Calculated properties

NaLiCl2 (I4_1/amd) was studied in r2SCAN0, where its net magnetic moment μ equals 0.0 μB/atom. Within r2SCAN, Hf4CuZn2 (Cmmm) is found to have a net magnetic moment μ of 0.0 μB/atom. DyMnC2 (Amm2) was studied in r2SCAN (remark: 4f moments left out), where its net magnetic moment μ equals 0.6 μB/atom. Within PBE, RbSbCl6 (R-3) is found to have a net magnetic moment μ of 0.0 μB/atom. Within r2SCAN, Nb3Ni (Pm-3n) is found to have a net magnetic moment μ of 0.0 μB/atom. Within r2SCAN+rVV10, Na3MnO4 (Pmn2_1) (remark: the magnetic order is undecided) is found to have a net magnetic moment μ of 0.2 μB/atom. Cs2AuBi (Cmcm) was studied in r2SCAN+rVV10, where its net magnetic moment μ equals 0.0 μB/atom. Within PBE, Li7Si2 (C2/m) is found to have a net magnetic moment μ of 0.0 μB/atom. Within r2SCAN+U, MnTiO4 (I4_1md) is found to have a net magnetic moment μ of 0.0 μB/atom. Within r2SCAN+rVV10, NaPbAsTe3 (Cm) is found to have a net magnetic moment μ of 0.0 μB/atom. MnSbF8 (C2/m) was studied in r2SCAN+U+rVV10, where its net magnetic moment μ equals 0.0 μB/atom. Within r2SCAN+rVV10, Li2CdCl4 (Cm) is found to have a net magnetic moment μ of 0.0 μB/atom. Within HSE06, LiVO2 (I41/a) is found to have a net magnetic moment μ of 0.0 μB/atom. Within r2SCAN+U+rVV10, K2Mn5Cl12 (C2/m) (remark: the magnetic order is undecided) is found to have a net magnetic moment μ of 0.0 μB/atom. LiCuUO4 (Imma) was studied in r2SCAN, where its net magnetic moment μ equals 0.0 μB/atom. TiIrP (F-43m) was studied in PBE, where its net magnetic moment μ equals 0.0 μB/atom.